{"compound": "amorphous In-Ga oxide (In:Ga = 2:1)", "system": "O atom (neighbours Ga at 1.86 Å (which has 4 O), Ga at 1.88 Å (4 O), In at 2.08 Å (5 O); 1.87 Å from the defect) at an O vacancy (charge +2; the missing O was bonded to 3 In and 1 Ga; nearest metals Ga at 2.1 Å, In at 2.4 Å, In at 2.6 Å, Ga at 3.2 Å and In at 3.3 Å), 1 eV broadening, energy scale calibrated to ZnO's measured peak", "method": "r²SCAN with a full core hole", "remark": "not checked against measurements; a learned potential made the glass", "peak cross-section of the O K-edge absorption (1st of 2 peaks) [Mb]": 1.24, "peak cross-section of the O K-edge absorption (2nd of 2 peaks) [Mb]": 0.51}
{"compound": "amorphous InGaZnO₄ with a low mass density of 4.75 g cm⁻³", "system": "O atom (neighbours Ga at 1.86 Å (which has 4 O), Zn at 2.00 Å (3 O), Zn at 2.06 Å (4 O), In at 2.32 Å (6 O)), defect-free, quenched sample 8, 1 eV broadening, energy scale calibrated to ZnO's measured peak", "method": "LAK with a full core hole on r²SCAN geometries", "remark": "not checked against measurements; a learned potential made the glass", "peak cross-section of the O K-edge absorption (the only peak) [Mb]": 1.17}